DFT results

[optB88-vdW//r2SCAN+rVV10] amorphous SiO2 with 4.1 OH/nm², reaction O-H* + RuCp2 → O-Ru(C5H5)* + CpH (RuCp2 = bis(cyclopentadienyl)ruthenium) at a full inhibitor layer of acetic acid (bound by AcOH + OH* → C2H3O2* + H2O; 3.4 per nm²), 1.45 nm² supercell (remark: not checked against measurements; one patch of a glass that a learned potential made; the separated products may be too high; the slab has a lower form): net reaction energy with reactants and products at infinite separation = 1.90 eV
[r2SCAN+rVV10] clean Ru(0001), reaction Ru(chd)(CO)3 → Ru(chd)(CO)2* + CO* (Ru(chd)(CO)3 = tricarbonyl(1,3-cyclohexadiene)ruthenium) at a full inhibitor layer of (dimethylamino)trimethylsilane (bound by SiMe3(NMe2) → SiC5H14N* + ½ H2; 1.9 per nm²), 1.57 nm² supercell (remark: not checked against measurements; the inhibitors move aside, over an unknown barrier): E(adsorbed products) − E(separated reactants) = -3.23 eV
[RPBE//r2SCAN+rVV10] Mo(110) whose terrace holds 5.4 Cl atoms per nm², etch step *MoCl2 + *Cl → MoCl3(g) (the Mo is an adatom, and takes Cl from the terrace), 1.12 nm² surface cell (remark: not checked against measurements): E_rxn to the adsorbed product (lowest-energy configuration found) = 0.62 eV
[rev-vdW-DF2] surface reaction NH3(a) → NH2(a) + H(a) on the Si termination of TiSi(210) (unit cell axes b < c < a) (remark: not checked against measurements): ΔE_r (each adsorbed species calculated separately) = 0.22 eV
[RPBE//rev-vdW-DF2] the reaction COOH* → CO* + OH* on Al/Rh-terminated RhAl(110) (remark: not checked against measurements): ΔE_r (each adsorbed species calculated separately) = -0.84 eV
[r2SCAN+rVV10//rev-vdW-DF2] the reaction AlH(CH3)F* → AlH(CH3)* + F* on Al-terminated Al3Ta(110) (remark: this method puts whole depositions too far uphill): ΔE_r (each adsorbed species calculated separately) = 0.75 eV
[r2SCAN+rVV10//rev-vdW-DF2] hydrogen abstraction from H2O* by hfac* yielding OH* and Hhfac* on the (111) face of copper, Hhfac: hexafluoroacetylacetone (enol), hfac: hexafluoroacetylacetonate (remark: not checked against measurements): ΔE_r (each adsorbed species calculated separately) = 0.26 eV
[HSE06-D3(BJ)//r2SCAN+rVV10] amorphous Al2O3 with 7.2 OH/nm², reaction O-H* + MoO2Cl2 → O-MoO2Cl* + HCl at a full inhibitor layer of CF3C2H4SH (bound by CF3C2H4SH + OH* → C3H4SF3* + H2O; 2.7 per nm²), 1.11 nm² supercell (remark: not checked against measurements; one patch of a glass that a learned potential made; the slab has a lower form): E(adsorbed products) − E(separated reactants) = -0.25 eV
[rev-vdW-DF2 on r2SCAN+rVV10 geometries] non-crystalline Si2N2O, reaction Si-O + H2O → Si-OH + H-O of one molecule with one Si-O bond, attack on Si bonded to 3 O and 1 N, cleaving one typical 1.61 Å bond to O that bridges 2 Si at 122° (remark: the same calculation in r2SCAN+rVV10 missed its lab check on reaction energies; a learned potential made the glass; other bonds change too; the attacked bond doesn't fully break): energy of the product minus that of the free molecule plus the empty glass = 1.48 eV
[optB88-vdW//rev-vdW-DF2] step in which adsorbed CH2CHCH2 and adsorbed O react to give adsorbed CH2CHCH and adsorbed OH on Ir(111) (remark: not checked against measurements): ΔE_r (each adsorbed species calculated separately) = 0.23 eV
[optB88-vdW//rev-vdW-DF2] the reaction NHNH* → 2 NH* on N-terminated ε-TaN(10-11) (remark: not checked against measurements): ΔE_r (each adsorbed species calculated separately) = -2.08 eV
[optB88-vdW//rev-vdW-DF2] surface reaction C2H2_ads → CHC_ads + H_ads on single-crystal Co(0001) (remark: not checked against measurements): ΔE_r (each adsorbed species calculated separately) = 0.28 eV
[rev-vdW-DF2] transfer of one nitrogen atom from adsorbed MoNCl to the Mo/N-terminated β-Mo2N(001) surface to leave adsorbed MoCl (remark: this method puts whole depositions too far uphill): ΔE_r (each adsorbed species calculated separately) = 0.42 eV
[RPBE//rev-vdW-DF2] elementary step SiHI3* → SiHI2* + I* on Si-terminated MoSi2(10-11) (hexagonal phase) (remark: not checked against measurements; the surface itself rearranges; an adsorbate has partly split): ΔE_r (each adsorbed species calculated separately) = -0.91 eV
[r2SCAN+rVV10] clean (100) surface of TiN, reaction Ru(tmm)(CO)3 → Ru(tmm)(CO)2* + CO* (Ru(tmm)(CO)3 = tricarbonyl(trimethylenemethane)ruthenium) at a full inhibitor layer of benzenethiol (bound by PhSH → C6H5S* + ½ H2; 2.8 per nm²), 1.78 nm² supercell (remark: not checked against measurements; other bonds change too): E(adsorbed products) − E(separated reactants) = 0.14 eV
[optB88-vdW//rev-vdW-DF2] carbon-depositing step CH3C* → CH3* + C* on silicon-terminated NbSi2(10-12) (remark: not checked against measurements): ΔE_r (each adsorbed species calculated separately) = 0.35 eV